When B1 Br5 Pr2 Y2 in No. 12 is calculated with r²SCAN+rVV10, the dNN(Y–B) is 2.52 angstrom, the dNN(Pr–B) is 2.71 angstrom, the dNN(Y–Br) is 2.88 angstrom and the dNN(Pr–Br) is 3.03 angstrom.
We ran r²SCAN on ScIr4Sn6 in I-42m and found that its 3d-projected electron count per Sc site in the occupied bands is 1.6, its Sc 3d-band center vs. EF (occupied states) is -2.34 eV, its 5d-projected electron count per Ir site in the occupied bands is 8.2, its Ir 5d-band center vs. EF (occupied states) is -3.41 eV, its 5s-projected electron count per Sn site in the occupied bands is 1.4 and its Sn 5s-band center vs. EF (occupied states) is -8.32 eV.